Computed values

1. rs-Al0.75Sc0.25N with 12.5 cation% Gd, stress-free, Al30Sc12Gd6N48 SQS supercell, one configuration: PBEsol (remark: the same calculation in r2SCAN+rVV10 missed its lab check) E − E_wz 136.5 meV per formula unit
2. non-crystalline In-Ga oxide of metal composition In:Ga = 1:1, Ga atom (bonded to 5 O; 3.81 Å from the defect) at an O vacancy holding one H (charge +1; as H on metal; the missing O was bonded to 1 In and 2 Ga; nearest metals Ga at 1.8 Å, In at 2.0 Å, Ga at 2.7 Å, Ga at 3.0 Å and In at 3.2 Å): r2SCAN (remark: such values missed their lab check; a learned potential made the glass) ⁷¹Ga quadrupole coupling C_Q (eQV_zz/h) -15.4 MHz, η (EFG) 0.77
3. C2H5⁺ + I + 2e⁻ channel in electron ionization of gaseous C2H5I, parent molecule: iodoethane: PBE0-D3(BJ)//ωB97X-D3(BJ) 0 K thermochemical threshold energy 10.49 eV
4. *CHOH → *HCO + *H on RuAl(100) (Al-terminated): RPBE//rev-vdW-DF2 intrinsic activation energy of the surface step, from the adsorbed reactant 0.65 eV
5. β-Si3N4, interstitial Ta, charge -2, spin 1/2, about C1 symmetry, nucleus: Si with 4 N at 1.80 to 1.95 Å and 1 Ta at 2.46 Å, 2.46 Å from the atom with the most spin: DD-PBE0 on HSE06 geometries (remark: a lower, rearranged state exists) site spin magnetisation (Voronoi-cell integration) 0.006 electrons
6. silanol-terminated SiO2(101) in the α-cristobalite structure, α_OH = 4.9 OH/nm² (single silanols only), reaction O-H* + GaMe3 → O-GaMe2* + CH4 (first ligand exchange), lateral cell area of 1.63 nm²: transition-state theory on ωB97M-V//r2SCAN+rVV10 with a CCSD(T) cluster correction (remark: r2SCAN+rVV10 missed its lab check on barriers) log10 of the rate constant in s⁻¹ from the adsorbed state at 300 °C 5.8, log10 of the rate constant in s⁻¹ from the adsorbed state at 400 °C 6.8
7. one N atom replacing one O atom in amorphous In-Zn oxide (In:Zn atomic ratio 1:2), 4-fold O site, pre-defect distances 1.96/2.03 Å to Zn and 2.06/2.46 Å to In: r2SCAN (remark: a learned potential made the glass; not checked against measurements, and a related check on crystals missed; a single hole may be bound too weakly; one site in one model) effective U parameter (correlation energy) 0.16 eV
8. In-doped Si3Ge (P-4m2, 2.08% of Ge sites substituted, 2.5×10²⁰ cm⁻³), ordered alloy, neutral dopants in a periodic supercell, undoped r2SCAN lattice parameters, without SOC: TASK on r2SCAN geometries (remark: not checked against measurements) band velocity renormalization v/v_undoped at the Fermi surface (corrected for Brillouin-zone folding) 0.95, retained spectral weight (unfolded band, Fermi surface) 83 %, relative In weight in the band's Fermi-surface states 4.3 %, fraction of the band on the replaced host atom prior to doping, at the Fermi surface 0.7 %